According to DFT-r2SCAN, the ordered In0.25Al0.75P (010) surface (Cm, No. 8) (7.9 Å thick) has an ionisation energy of 5.93 eV. Experimentally, ZnSe (F-43m) has an ionisation energy of 6.82 eV (vacuum-cleaved surface). At the DFT-PBEsol level, the ZnSe (100) surface (P42/mnm, No. 136) (10.3 Å thick) shows an ionisation energy of 5.76 eV. At the r2SCAN+D3(BJ) level, a 2D form of ordered W0.4Mo0.6S2 (Cm, No. 8) (number of layers: 1) shows an ionisation energy of 6.05 eV. According to DFT-HSE06, the BiBa2KO5 (100) surface (Immm, No. 71) (8.6 Å thick) has an ionisation energy of 4.90 eV. At the DFT (LDA) level, the ordered Rb0.5Li0.5Cl (100) surface (Cmcm, No. 63) (4.1 Å thick) shows an ionisation energy of 6.58 eV. At the HISS level, the (010) surface of AgZnGaS3 (Cm) (5.7 Å film) shows an ionisation energy of 6.93 eV. According to r2SCAN+D3(BJ), a neutral vacancy on the Te sublattice (site 3 of 5) in a sheet of ordered BiSbS0.5Te2.5 (calculated in a cell of 20 atoms) (remark: doubtful) has an ionisation energy of 4.98 eV. According to DFT-PBEsol, a (100) surface slab of Na3H2I (thickness t ≈ 9 Å (ordered-cell indices), Rb substitution at the outermost Na sites) has an ionisation energy of 3.64 eV. According to DFT (LDA), a 2D form of CuAsSe2 (Pnma, No. 62) (number of layers: 1) has an ionisation energy of 4.66 eV. At the DFT-PBEsol level, the ordered Ga0.75Al0.25N (11-20) surface (R3m, No. 160) (6.3 Å thick) shows an ionisation energy of 5.83 eV. According to HSEsol, the ordered LaP0.2Sb0.8 (100) surface (I4/mmm, No. 139) (9.0 Å thick) has an ionisation energy of 3.68 eV. According to vdW-DF, the AlGa2NAs2 (010) surface (Cm, No. 8) (3.7 Å thick) has an ionisation energy of 5.54 eV. Experimentally, GaP (F-43m) has an ionisation energy of 6.01 eV. At the DFT-PBEsol level, the GaP (0001) surface (R-3m, No. 166) (6.4 Å thick) shows an ionisation energy of 4.94 eV. At the DFT-r2SCAN level, the (010) surface of Pb3SnSSe3 (Cm) (10.6 Å film) shows an ionisation energy of 4.59 eV. At the DFT-HSE06 level, the (100) surface of BeHg3S4 (I-42m) (5.6 Å film) shows an ionisation energy of 6.76 eV. At the DFT-HSE06 level, the NiSrH6 (11-20) surface (R-3m, No. 166) (11.6 Å thick) shows an ionisation energy of 6.18 eV.